Simulation summary

the gas-phase dissociative ionization e⁻ + BeMe2 → BeMe⁺ + CH3 + 2 e⁻ was studied in ωB97M-V//ωB97X-D3(BJ) (remark: not checked against measurements), where its thermochemical threshold energy at 0 K equals 11.77 eV.

the gas-phase dissociative electron attachment e⁻ + HfCl3(NC4H8) → HfCl2(NC4H8) + Cl⁻ (ligand: pyrrolidino) was studied in ωB97M-V//ωB97X-D3(BJ) (remark: not checked against measurements), where its thermochemical threshold energy at 0 K equals 1.75 eV.

the gas-phase ion-pair formation e⁻ + Ru(allyl)I(CO) → Ru(allyl)I⁻ + CO⁺ + e⁻ was studied in B2GP-PLYP-D3(BJ)//ωB97X-D3(BJ) (remark: not checked against measurements), where its thermochemical threshold energy at 0 K equals 14.45 eV.

Within CCSD(T)//ωB97X-D3(BJ), the formation of the MoBr4⁺/Br⁻ ion pair in electron collisions with free MoBr5 molecules (remark: not checked against measurements; some of this molecule's thresholds have a large triples correction) is found to have a thermochemical threshold energy at 0 K of 6.38 eV.

Within PBE0-D3(BJ)//ωB97X-D3(BJ), the formation of the AsOI⁺/O⁻ ion pair in electron collisions with free AsO2I molecules (remark: not checked against measurements) is found to have a thermochemical threshold energy at 0 K of 11.11 eV.

the gas-phase dissociative ionization e⁻ + GeCl2(thf) → GeCl2 + THF⁺ + 2 e⁻ (thf: tetrahydrofuran) was studied in ωB97M-V//ωB97X-D3(BJ) (remark: not checked against measurements), where its thermochemical threshold energy at 0 K equals 10.04 eV.

Within B2GP-PLYP-D3(BJ)//ωB97X-D3(BJ), Cl-atom loss on electron ionization of gaseous RuFCl2 (products: RuFCl⁺ + Cl + 2 e⁻) (remark: not checked against measurements; an electronic state is unsure) is found to have a thermochemical threshold energy at 0 K of 12.38 eV.

the gas-phase dissociative ionization e⁻ + SiFClI → SiFI⁺ + Cl + 2 e⁻ was studied in ωB97M-V//ωB97X-D3(BJ) (remark: not checked against measurements), where its thermochemical threshold energy at 0 K equals 12.20 eV.

Within ωB97M-V//ωB97X-D3(BJ), dissociative electron attachment to gas-phase Zr(SH) giving SH⁻ and Zr (remark: not checked against measurements; a ground state's spin is unsure; an atom's spin-orbit lowering may be too small; the neutral has a lower form) is found to have a thermochemical threshold energy at 0 K of 1.15 eV.

the gas-phase dissociative ionization e⁻ + C2H3Cl → CHClCH + H⁺ + 2 e⁻ (parent molecule: chloroethylene) was studied in r2SCAN-D4//ωB97X-D3(BJ), where its thermochemical threshold energy at 0 K equals 18.15 eV.

Within PBE0-D3(BJ)//ωB97X-D3(BJ), the CF3⁻ + HOCO channel of dissociative attachment to CF3COOH in the gas phase (parent molecule: trifluoroacetic acid) (remark: not checked against measurements) is found to have a thermochemical threshold energy at 0 K of 2.21 eV.

Within r2SCAN-D4//ωB97X-D3(BJ), the gas-phase dissociative electron attachment e⁻ + SeBr(NH2) → Se(NH2)⁻ + Br (remark: not checked against measurements) is found to have a thermochemical threshold energy at 0 K of 0.90 eV.